Simulation summary

1. low-density amorphous InGaZnO4 (5.53 g/cm³), O atom (of those within 4 Å) whose 1s level changes most at an O vacancy (charge 0): r²SCAN with half a core hole (remark: such values missed their lab check; a learned potential made the glass; some sites may ionize in a larger cell; some sites include a lasting rearrangement of the glass) O K-edge XAS onset shift vs. the same atom without the defect (mean of 16 sites) -0.37 eV, edge-onset shift ΔE in the O K-edge absorption spectrum versus the same atom in the defect-free host, lowest of 16 sites -1.15 eV, shift in the O K-edge onset energy relative to the same atom in the defect-free structure, highest value among 16 sites 0.69 eV, SD (1σ) of the shift in O K-edge XANES onset energy over 16 sites 0.41 eV, shift in the O K-edge absorption threshold from that of the same atom with no defect, average of the 3 sites with bonds to 2 gallium and 1 zinc atoms -0.33 eV, shift of the onset of the O K-edge absorption (relative to the same atom without the defect, mean over the 5 sites where it's bonded to 1 In, 1 Ga and 1 Zn) -0.27 eV